Compound	Space group	Method	Remark	Energy relative to the composition-weighted average of Cd2SeTe and Cd2SeS in their P3m1 forms [meV atom⁻¹]
Cd6Se3TeS2	P31m	rSCAN	doubtful: it includes the strain energy of another functional's geometry	-3.813